First-principles data

Compound & Symmetry & Method & E$_{f}$ [eV atom⁻¹] \\
\hline
Mg2Ti3Pt23 & R-3m & DFT-r2SCAN & -0.6 \\